First-principles data

compound & symmetry & theory & remark & energy of mixing ΔE_mix (reference states: Sn₃Si₅ and Si₅C₃, both in space group P4̄3m) [meV atom⁻¹] \\
\hline
Sn2Si5C & P-42m & r2SCAN meta-GGA & doubtful: the cell and its end members may not have kept one structure & 260.4 \\